Computed values

Sn2GeSi (space group Fmm2) | GFN1-xTB (tight binding) (remark: doubtful: it relaxed to a cell whose proportions differ from the given one's by over 8%; without LO-TO splitting) | highest optical phonon frequency at Γ: 352 cm⁻¹
hexagonal AgLaPb (space group P6$_{3}$mc) | DFT (r2SCAN) | wavenumber of the lowest-lying optical phonon at the Brillouin zone centre (negative if imaginary): 64.60 cm⁻¹
monoclinic Ag$_{5}$Ba$_{2}$BiSSe$_{5}$ (space group Cm) | DFT (r2SCAN) | cell length a: 14.21 Å | cell length b: 4.375 Å | c-axis length: 11.69 Å | density: 6.645 g/cc | mean NN distance: 2.761 Å | cell angle beta (conventional cell): 94.59 °
tetragonal InSnZn (space group P4/nmm), at the lattice parameters of ZnInGa | DFT (r2SCAN) | computed electronic band gap: 0.0 eV
tetragonal CuGaSnTe$_{4}$ (space group I-4) | DFT (r2SCAN) | formation energy: -0.3 eV atom⁻¹
Ga4Sb3As (space group R3m) | DFT (r2SCAN) | cell volume per atom: 27 Å³ per atom
trigonal Al$_{3}$As$_{2}$Sb (space group P3m1) | DFT (PBEsol) | elastic stiffness constant C$_{13}$: 32.80 GPa | elastic stiffness constant C$_{33}$: 134.1 GPa | elastic stiffness constant C$_{44}$: 26.86 GPa | Poisson's ratio (Voigt–Reuss–Hill average): 0.278 | empirical Vickers hardness estimate: 5.071 GPa | longitudinal sound velocity v$_{l}$ (polycrystalline): 5.282 km/s
orthorhombic CoHf$_{2}$IrLa (space group Cmcm) | r2SCAN+rVV10 | formation energy: -0.5 eV atom⁻¹